DFT results

crystal  symmetry  case  method  formation energy per atom [eV/atom]  experiment
Mn₂NaAsTe  #109  -  r2SCAN+rVV10  -0.6  -
PtU₂  #62  -  DFT-r2SCAN  -0.5  -
Al₂MgLa₂Ca  #164  -  DFT-PBE  -0.3  -
CsGaSe3  P21/c  -  DFT-r2SCAN  -0.9  -
Ti₂MgBaO₆  #162  -  DFT-r2SCAN  -3.2  -
Hg₁₅Mn₂O₃  #1  -  DFT-r2SCAN  -0.5  -
orthorhombic perovskite barium hafnium sulfide  -  -  DFT-PBE  -1.9  -
ThNH  R-3m  -  r2SCANh  -1.5  -
PaScPb₂O₆  #146  -  DFT-r2SCAN  -2.8  -
Be₂Ir₄V₄Ge₃  #160  treated as non-magnetic  DFT-r2SCAN  -0.5  -
LaSbO₃  #14  -  r2SCAN+rVV10  -2.6  -
RbHP₂O₆  #9  -  DFT-r2SCAN  -1.8  -
cobalt tellurite (CoTeO₃)  #62  -  r2SCAN+U  -1.2  -
Ti₃Na₄O₆  #166  -  DFT-r2SCAN  -2.5  -
Cs₃SbS₃  #198  -  r2SCAN+rVV10  -1.2  -
V2MoO8  C2/m  -  DFT-r2SCAN  -2.3  -
GdCr2B6  Immm  -  DFT-PBE  -0.6  -
BeGa2SiP4  I-42m  -  r2SCAN+rVV10  -0.5  -
YCCl  #12  -  DFT-PBE  -1.3  -
akimotoite (magnesium metasilicate)  -  -  r2SCAN0  -3.0  formation enthalpy -1486.6 kJ/mol (ilmenite, 298.15 K)
bismuth chromite (BiCrO₃)  #122  -  PBE+U  -1.7  -
Nb₉Se  #12  -  r2SCAN+rVV10  -0.1  -
LaLi₄Br₅  #160  -  HSEsol  -1.6  -
Pd₂IBrCl₂  #7  -  r2SCAN+rVV10  -0.5  -